Within DFT (PBEsol), beryllium- and silicon-codoped wurtzite AlN, with 4.17% and 4.17% of cation sites occupied, respectively (fully relaxed, one Al44Be2Si2N48 SQS, uniform switching through the layered hexagonal (P6_3/mmc) structure) (remark: the same calculation in r2SCAN+rVV10 missed its lab check; real films switch at far lower fields) is found to have an ideal coercive field from the steepest point of the switching energy profile, forward of 28.4 MV/cm and an Ec,int from the path's maximum slope, backward direction of 28.8 MV/cm.
Within RPBE//rev-vdW-DF2, AlCl4 adsorbed on Al/Cu-terminated θ-CuAl2(101) (remark: the same calculation in rev-vdW-DF2 missed its lab check; some starts fell apart, so it may be short-lived) is found to have a ΔEf (vs. Al(s), HCl(g), H2(g)) of -4.40 eV.
An O atom (bonded to 3 In and 2 Ga; to 2 In and 2 Ga without the defect; 3.90 Å from the defect) at an O vacancy (charge +2; the missing O was bonded to 1 In and 2 Ga; nearest metals Ga at 2.1 Å, Ga at 2.2 Å, In at 2.9 Å, In at 3.3 Å and Ga at 3.4 Å) in amorphous In-Ga-O with In:Ga = 1:2 was studied in LAK on r2SCAN geometries (remark: such values missed their lab check; a learned potential made the glass), where its ¹⁷O quadrupolar coupling constant C_Q equals 2.00 MHz.
Within HSE06 at r2SCAN's lattice, the (Sc_Ga–N_i) defect complex in GaN (gallium mononitride) (defect charge +1, Cs point symmetry) is found to have a d(N–N) at the defect of 1.249 angstrom.
Within r2SCAN on r2SCAN+rVV10 geometries, a surface Si atom (bonded to 4 Si; 1.9 Å below the adsorbate-free surface's top heavy atom; one of 2 alike) beside reacted AlMe3 (split into C2H6Al (on Si) and CH3 (on Si)) on Si(111)-2×2 with adatoms plus rest atoms, clean (at a coverage of 0.65/nm²) (remark: the real surface's full reconstruction is left out; other products may be lower) is found to have an initial-state Bader charge of Si (no core hole) of 0.06 e, a Si Bader charge (core-hole state, incl. hole charge) of -1.36 e and a CLS_max − CLS_min for Si 2p3/2 over like atoms (initial state) of 0.17 eV.
Within r2SCAN+rVV10, the Ar_i defect in rhombohedral diantimony tritelluride is found to have a nearest-neighbour Ar–Te distance, charge state 0 of 3.13 angstrom.
Si–Si oxidation in Si(OH)3–SiF3 (Si cluster model) by CH3COOOH(aq) (microsolvated by 3 additional H2O, c(etchant) = 1 mol/L, oxidation in multiple steps) was studied in r2SCAN-D4/SMD//B3LYP-D4 (remark: this method missed its lab check; the change with temperature is unreliable), where its log10 of the Eyring rate constant per bond (s⁻¹) at 80 °C and 1 M etchant equals 9.4.
Within r2SCAN+rVV10, the W/o-ZrO2/W stack in short circuit ((001)-oriented Pca2_1 film, (110)-oriented metal) (8 cation planes thick, bcc W strained to fit the film, abrupt single-domain model, polarization counted from cubic fluorite, with 1 O added for each outermost cation at its top interface, polarized toward the top interface) (remark: not checked against measurements) is found to have an Ez in the film (+z along the out-of-plane polarization) of -1.3 MV/cm.
Within DFT (PBEsol), Pd migration by the interstitial mechanism in 3C-SiC in F-43m (path: the lowest for long-range travel, charge +1) (remark: not checked against measurements) is found to have a diffusion energy barrier of 1.46 eV, a ΔVm (> 0 if the migration barrier rises under compression) of 0.0 Å3, a dE_m/dε for in-plane biaxial strain, (001) plane (ε > 0 in tension, min. over orientations) of -43 meV/%, a maximum ∂Em/∂ε_biax over orientations, (001) plane, tensile strain positive of 81 meV/%, a (∂Em/∂ε)_min over orientations, uniaxial stress along [110], tension positive of -90 meV/% and a maximum strain derivative of the migration barrier over orientations, uniaxial stress along [110] (tensile strain positive) of 74 meV/%.
monoclinic (P21/c) HfO2 with La on 3.12% of the cation sites, Y on 3.12% of the cation sites and compensating vacancies on 1.56% of the O sites (stress-free, one quasi-random Hf30LaYO63 cell) was studied in DFT (PBEsol) (remark: not checked against measurements), where its average ion-clamped dielectric constant ε∞ equals 4.91.
Within DD-PBE0 on HSE06 geometries, the (Ga_Mg–Ga_Mg) defect complex in MgO (magnesium monoxide) (charge +1, spin 1/2, about C2v symmetry, nucleus: O with 2 Ga at 2.03 to 2.27 Å and 4 Mg at 2.05 to 2.21 Å, 2.27 Å from the atom with the most spin, mean of 2 alike) (remark: this charge is never the stable one) is found to have an isotropic hyperfine parameter a for ¹⁷O of -146 MHz, an anisotropic ¹⁷O hyperfine coupling constant b (A∥ = a + 2b) of -11.1 MHz, a quadrupolar coupling constant χ of oxygen-17 of -2.42 MHz and a spin density integrated over the atom's Voronoi cell of 0.082 electrons.
Within RPBE on rescaled r2SCAN geometries, a freestanding (0001) thin film (t = 0.45 nm) of Re (rhenium) in P63/mmc, #194 (at 300 K, for charge transport in the [1-100] direction in a slab of 2 atomic planes) (remark: not checked against measurements) is found to have a Sharvin conductance per unit width with EF shifted by -0.2 eV of 7.17 G₀/nm, a Sharvin conductance per unit width with EF shifted by -0.1 eV of 7.08 G₀/nm, a Sharvin conductance per unit width with EF shifted by +0.1 eV of 8.76 G₀/nm and a Sharvin conductance per unit width with EF shifted by +0.2 eV of 7.98 G₀/nm.
Within PBEsol ΔSCF on r2SCAN+rVV10 geometries, a Zr atom (bonded to 3 N and 5 C) of intact adsorbed ZrCp(NMe2)3 on clean Ge(100)-p(2×2) with buckled dimers (at a coverage of 0.78/nm²) (remark: not checked against measurements; less sure, as electrons probably drifted into a level that the hole pulls down; less sure for a transition metal in a compound) is found to have a Zr 3d5/2 core-level binding-energy shift relative to Zr bonded to 3 N and 5 C in gaseous ZrCp(NMe2)3 of 1.16 eV.
the reactant complex of the gas-phase abstraction Al(CH3CH(CH3)O)(CH3)2 + CF3 → Al(CH3C(CH3)O)(CH3)2 + CHF3 (calculated as a doublet) was studied in ωB97M-V//ωB97X-D3(BJ) (remark: not checked against measurements), where its relative enthalpy at 298 K (vs. separated reactants) equals -12.9 kJ/mol.
Within r2SCAN+rVV10, (benzene)(1,3-cyclohexadiene)ruthenium adsorbed on W(110), with half a layer of O in threefold hollows (2×1) (undissociated, 0.88 molecules/nm²) (remark: partly dissociated, with a bond stretched by over 18%; at best metastable, as a reacted form is lower in r2SCAN+rVV10) is found to have a largest change in C-H bond length on adsorption of 0.019 angstrom.
the reaction Al(CH3CH(CH2)CH3)2(hfac)* → Al(CH3CH(CH2)CH3)(hfac)* + CH3CH(CH2)CH3* on Al/Cu-terminated η2-CuAl(001) (axes b < c < a) (hfac: hexafluoroacetylacetonate) was studied in RPBE//rev-vdW-DF2 (remark: this method puts whole depositions too far uphill), where its energy change of the surface reaction, each species adsorbed on its own equals -0.90 eV.
Within optB88-vdW//rev-vdW-DF2, detachment of the acac ligand from Al(C2H5)(acac)* on Ni2Al3(10-11) (Al-terminated) (acac: acetylacetonate) (remark: this method puts whole depositions too far uphill) is found to have an energy change of the surface reaction, each species adsorbed on its own of 0.27 eV.
Within ωB97X-D3(BJ), gaseous AlCl2(iPr-amd)⁺ (doublet, cation of: dichloro(N,N'-diisopropylacetamidinato)aluminium) is found to have a distance from the aluminum centre to a ligand chlorine atom of 2.065 angstrom, a distance from the aluminum centre to a ligand nitrogen atom of 1.972 angstrom, a Cl-Al-Cl bond angle of 126 deg, a smallest Cl–Al–N bond angle of 111 deg, a max. bond angle Cl-Al-N of 113 deg and a N-Al-N bond angle of 66 deg.
Within HSE06 on r2SCAN geometries, a Ga atom (bonded to 4 O; 3.11 Å from the defect) at interstitial H (charge -1; as H on metal; nearest metals Ga at 1.5 Å, Ga at 2.5 Å, Ga at 2.8 Å, Ga at 3.0 Å and Ga at 3.1 Å) in amorphous Ga-Zn-O with Ga:Zn = 2:1 (remark: such values missed their lab check; a learned potential made the glass; usually not the lowest form at this charge) is found to have a ⁷¹Ga QCC (C_Q) of -14.8 MHz.
Within ωB97M-V//ωB97X-D3(BJ), gaseous BCl2(hfac) (name: dichloro(hexafluoroacetylacetonato)borane) is found to have a Cl 3p component of the MO emptied upon vertical ionization of 82 %, an O 2p component of the MO emptied upon vertical ionization of 10 %, a C 2p component of the MO emptied upon vertical ionization of 8 % and a hole-orbital RMS radius (vertical ionisation) of 2.1 angstrom.
An O atom (bonded to 4 In; 3.19 Å from the defect) at an O vacancy holding one H (charge +1; as H on metal; the missing O was bonded to 4 In; nearest metals In at 2.3 Å, In at 2.4 Å, In at 2.5 Å, In at 2.5 Å and In at 3.0 Å) in amorphous In2O3 was studied in LAK on r2SCAN geometries (remark: such values missed their lab check; a learned potential made the glass), where its ¹⁷O quadrupolar coupling constant C_Q equals -1.24 MHz.
The reaction O-H* + ZnEt2 → O-ZnEt* + C2H6 (first ligand exchange) on hydroxylated α-Al2O3(0001), with 5.1 terminal OH and 5.1 bridging OH per nm² (1.37 nm² cell) was studied in r2SCAN+rVV10 (remark: this method missed its lab check on barriers), where its Ea (from the adsorbed state) equals 0.59 eV, its energy of the transition state with respect to the infinitely separated reactants equals -0.18 eV, its transition-state energy relative to the adsorbed products equals 2.01 eV and its maximum rise in energy from any state to a later one on the full reaction and desorption profile equals 0.59 eV.
Within TASK on r2SCAN+rVV10 geometries, the W/o-Hf0.5Zr0.5O2/W stack in short circuit ((001)-oriented Pca2_1 film, (110)-oriented metal) (8 cation planes thick, ordered alloy, bcc W strained to the oxide's in-plane lattice, abrupt single-domain model, P relative to fluorite (cubic), top W electrode with its interface plane replaced by Ti, P away from the top interface) (remark: not checked against measurements) is found to have a change of the top interface's conduction-band barrier relative to the unmodified interface of -0.45 eV.
Within r2SCAN+rVV10, single Re atom on suspended single-layer 1T-ZrS2 with one V_S in the top face (binding site reached from above the sheet) is found to have a net atomic charge of Re from Bader analysis of -0.16 e, a Hirshfeld moment on Re of 0.71 μB, a total spin magnetic moment of 1 μB, a nearest-neighbour Re–S distance of 2.36 angstrom and a nearest-neighbour Re–Zr distance of 2.55 angstrom.